r²SCAN+rVV10 gives EtSH adsorbed on a free monolayer of WSe2 (adsorbed as the whole molecule, 0.66 per square nanometre) a shortest nonbonded distance from adsorbate H to surface Se of 2.95 Å.